AgCu2Zn3 (space group No. 123), (110) slab, film thickness 8.0 Å by r2SCAN+SOC (remark: doubtful) → electronic density of states near the Fermi level (within about 0.2 eV) 0.380 states/eV per atom
Sr4IrAu (space group No. 123), (101) slab, film thickness 16.9 Å by HSE06 → electronic density of states near the Fermi level (within about 0.2 eV) 0.318 states/eV per atom
Au4Sn2Bi3 (space group No. 12), (001) slab, film thickness 8.1 Å by r2SCAN+SOC (remark: doubtful) → electronic density of states near the Fermi level (within about 0.2 eV) 0.443 states/eV per atom
CuZnOS (space group No. 156), (11-20) slab, film thickness 6.6 Å by PBEsol → electronic density of states near the Fermi level (within about 0.2 eV) 0.454 states/eV per atom
Ti6CSb2 (space group No. 225), (111) slab, film thickness 19.1 Å by HSE12s → electronic density of states near the Fermi level (within about 0.2 eV) 0.670 states/eV per atom
CaMgIn (space group No. 62), (001) slab, film thickness 8.7 Å by r2SCAN+SOC → electronic density of states near the Fermi level (within about 0.2 eV) 0.841 states/eV per atom
Sc4Pt2AgZn (space group R-3m), (11-20) surface, 11.6 Å film by r2SCAN+SOC → electronic density of states near the Fermi level (within about 0.2 eV) 0.656 states/eV per atom
Rb2WBr6 (space group No. 225), (111) slab, film thickness 17.9 Å by r2SCAN+SOC → electronic density of states near the Fermi level (within about 0.2 eV) 1.010 states/eV per atom
NbV2C (space group No. 63), (010) slab, film thickness 4.4 Å by vdW-DF3-opt1 → electronic density of states near the Fermi level (within about 0.2 eV) 1.310 states/eV per atom
YPt3As (space group No. 107), (100) slab, film thickness 10.0 Å by MS-B86bl → electronic density of states near the Fermi level (within about 0.2 eV) 0.589 states/eV per atom
Cu6Zn (space group No. 148), (10-11) slab, film thickness 12.7 Å by BEEF-vdW → electronic density of states near the Fermi level (within about 0.2 eV) 0.301 states/eV per atom
La2SbSe (space group No. 166), (11-20) slab, film thickness 6.6 Å by PBEsol → electronic density of states near the Fermi level (within about 0.2 eV) 0.471 states/eV per atom